Simulation summary

cubic Co2FeGa (space group Fm-3m, No. 225); r2SCAN; rms displacement along one axis at 0 K (Co): 0.037 Å; rms displacement along one axis at 0 K (Fe): 0.038 Å; rms displacement along one axis at 0 K (Ga): 0.037 Å
orthorhombic BaCuV2O7 (space group Pnma, No. 62); r2SCAN; rms displacement along one axis at 0 K (Ba): 0.038 Å; rms displacement along one axis at 0 K (Cu): 0.041 Å; rms displacement along one axis at 0 K (V): 0.039 Å; rms displacement along one axis at 0 K (O): 0.064 Å
Y3Sc2Al3O12 (space group Ia-3d); r2SCAN; rms displacement along one axis at 0 K (Y): 0.035 Å; rms displacement along one axis at 0 K (Sc): 0.039 Å; rms displacement along one axis at 0 K (Al): 0.042 Å; rms displacement along one axis at 0 K (O): 0.053 Å
rhombohedral SrTi(BO3)2 (space group R-3, No. 148); r2SCAN; rms displacement along one axis at 0 K (Sr): 0.043 Å; rms displacement along one axis at 0 K (Ti): 0.039 Å; rms displacement along one axis at 0 K (B): 0.052 Å; rms displacement along one axis at 0 K (O): 0.058 Å
hexagonal Sr2Sn3O8 (space group P63mc, No. 186); r2SCAN; rms displacement along one axis at 0 K (Sr): 0.040 Å; rms displacement along one axis at 0 K (Sn): 0.032 Å; rms displacement along one axis at 0 K (O): 0.056 Å
tetragonal TbNi2Ge2 (space group I4/mmm, No. 139); r2SCAN; rms displacement along one axis at 0 K (Tb): 0.034 Å; rms displacement along one axis at 0 K (Ni): 0.046 Å; rms displacement along one axis at 0 K (Ge): 0.040 Å
YbCu2 (space group Imma); r2SCAN; rms displacement along one axis at 0 K (Yb): 0.036 Å; rms displacement along one axis at 0 K (Cu): 0.047 Å
tetragonal Ag2HgGeTe4 (space group I-4, No. 82); r²SCAN+rVV10; rms displacement along one axis at 0 K (Ag): 0.055 Å; rms displacement along one axis at 0 K (Hg): 0.049 Å; rms displacement along one axis at 0 K (Ge): 0.045 Å; rms displacement along one axis at 0 K (Te): 0.044 Å